Boltzmann equation in the hybrid HSE06, with Y's mass set to 114.8 run on β-Y2Si2O7 (#12), temperature: 300, grain: 20, mass of: Y, mass: 114.8 finished: relative coherence contribution to the lattice thermal conductivity at 300 K (BTE, HSE06, mass of one element modified) = 3.00 %, 4ph share of the total scattering rate of heat-carrying phonons at 300 K (HSE06 phonon BTE, mass substitution on one element) = 12.4 %, median mean free path for heat conduction at 300 K from the phonon Boltzmann equation with HSE06 and a modified mass for one element = 54.2 nm, κL along a at 300 K (HSE06 BTE, one element's mass changed) = 11.09 W/m·K, BTE-calculated LTC along the b axis at 300 K using the HSE06 hybrid functional with one element assigned a different mass = 7.01 W/m·K, lattice thermal conductivity along the c axis at 300 K (BTE, HSE06) with the atomic mass of one element altered = 9.24 W/m·K
r2SCAN+rVV10 run on CuSn2Sb3 (Cc) finished: hyperbolic bandwidth = 0.00 eV, metric chroma (C*) = 2, perceptual lightness L* = 72.5, colour coordinate a* = -1, yellowness (b*) = -1, planar-surface αs = 54 %
DFT (r2SCAN) run on Sc2HfN2 (#71) finished: V/N = 13.9 Å³/atom
DFT (r2SCAN) run on Li4ZnTeO6 (C2) finished: calculated minimum direct energy gap = 3.73 eV
vdW-DF-cx run on Ta5SeS (#107) finished: volumetric mass density = 13.85 g/cc, energy relative to competing phases = 16 meV atom⁻¹, electronic density of states at the Fermi level N(EF) = 0.49 per eV per atom
r2SCAN+U, with HSE06's ε∞ run on inverse spinel NiFe2O4 (#74) finished: static relative permittivity = 13.2 [observed: NiFe2O4 (spinel, Fd-3m): static permittivity 8.9 (microwave ferrite material)]
hybrid DFT (HSE06) run on zincblende ZnS (#216) finished: calculated minimum direct energy gap = 3.43 eV [observed: band gap 3.54 eV (zincblende, 300 K, direct)]
r2SCAN+U run on FeTi2O5 (#63) finished: B0 = 185 GPa
DFT (r2SCAN) run on La2MgNi9 (#160), (02-21) surface finished: surface energy σ = 1.62 J/m^2
DFT (r2SCAN) run on Cu2ZnSiSe2S2 (#7), temperature: 300 finished: r2SCAN-BTE phonon thermal conductivity at 300 K, maximised over all directions = 4.85 W/m·K, r2SCAN-BTE orientationally averaged lattice thermal conductivity at 300 K in the isotopically pure limit = 4.66 W/m·K, four-phonon scattering fraction for heat-carrying modes at 300 K from the Boltzmann transport equation with r2SCAN = 11.1 %, Λ50 at 300 K (phonon BTE, r2SCAN) = 172.8 nm, κ_lat along the a axis at 300 K from the phonon Boltzmann equation in r2SCAN = 4.60 W/m·K, lattice thermal conductivity along the b axis at 300 K (BTE, r2SCAN) = 4.53 W/m·K
Boltzmann equation in PET-MAD, on a structure that the potential relaxed and DFT didn't run on BaSe (Fm-3m), temperature: 300 finished: relative coherence contribution to the lattice thermal conductivity at 300 K (BTE, machine-learned potential) = 0.41 %, fraction of the scattering of heat-carrying phonons arising from four-phonon (4ph) processes at 300 K in a Boltzmann transport calculation with a machine learning interatomic potential (MLIP) = 20.7 %, cutoff MFP giving half of the total lattice thermal conductivity at 300 K by the BTE with a machine-learned force field = 42.8 nm, lattice thermal conductivity along the a axis at 300 K from the Boltzmann transport equation with a machine learning interatomic potential = 8.88 W/m·K, lattice thermal conductivity along the b axis at 300 K from the Boltzmann transport equation with a machine-learning potential = 8.88 W/m·K, c-axis lattice thermal conductivity at 300 K from the Boltzmann transport equation with a machine-learned potential = 8.88 W/m·K
DFT (r2SCAN) run on Ca4ZnO5 (I4) finished: B0 = 117 GPa
DFT (r2SCAN) run on Ho3Pt7Ge4 (#12) finished: volumetric mass density = 14.52 g/cc, energy relative to competing phases = 9 meV atom⁻¹, electronic density of states at the Fermi level N(EF) = 0.39 per eV per atom
HSEsol run on V2O5 (#85) finished: net magnetization = 0.00 Bohr magnetons per atom
hybrid DFT (HSE06) run on chalcopyrite ZnSiAs2 (#122) finished: calculated band gap Eg = 1.77 eV [observed: band gap 1.7 eV (chalcopyrite, 298 K)]
strained cells' stresses (r2SCAN+rVV10) run on ZnSc2S4 thiospinel finished: P-wave modulus (AMSET input) = 134 GPa